crystal; symmetry; case; theory; result
CaCrMnP2; I-4m2; -; PBEsol+DMFT; "largest lasting moment of a d shell in the paramagnet 1.589 μB; largest instantaneous moment of a d shell 2.389 μB"
zinc blende MgSe; #216; (001)-plane biaxial strain: -3%; r2SCAN meta-GGA; volume 26 Å³/atom
cubic La2AgGa; #225; in the La2AgSi lattice; DFT (PBEsol); bulk modulus 64 GPa
trigonal LiHf2Cl6; #162; at p = 1 GPa; HSE06 hybrid DFT; density of states within about 0.2 eV of the Fermi level 0.553 states/eV per atom
rhombohedral TaSn2S6; #148; -; HSE06+D3(BJ); formation energy -0.8 eV/atom
CoNi3Fe4; R3m; -; r2SCAN meta-GGA; magnetic moment 1.9 μB/atom
tetragonal La2MnZnAs2S2; #115; -; TM; largest spin moment on one atom 3.798 μB
cubic Ba2HfNbO6; #225; +3% biaxial (111) strain at constant perpendicular cell length; TASK; density of states within about 0.2 eV of the Fermi level 0.285 states/eV per atom
orthorhombic Hf4Fe3Pt; #47; -; DFT-LDA; magnetic moment 0.2 μB/atom
cubic PdAgZnGa; #216; -; HSE06 hybrid DFT; formation energy -0.4 eV/atom
tetragonal Nb5Ag2; #139; -; DFT (PBEsol); volume 17 Å³/atom
triclinic Fe3As2O8; #2; (001)-plane biaxial strain: +2%; PET-OMat-S (machine-learned potential); volume 14 Å³/atom